We ran r²SCAN on Ca3Cu2Zn4 (C2/m, monoclinic) and found that its principal EFG component Vzz at the Cu site is 2.21 ×10²¹ V/m², its EFG asymmetry (Cu) is 0.23, its unsigned quadrupole coupling constant (QCC) of Cu is 11.7 MHz and its highest pure quadrupole resonance frequency of copper is 5.93 MHz.
When SrTa2O6 (Pnma, orthorhombic) is calculated with r²SCAN, the elastic constant C44 is 88.5 GPa, the elastic constant C55 is 78.5 GPa and the elastic constant C66 is 68.8 GPa.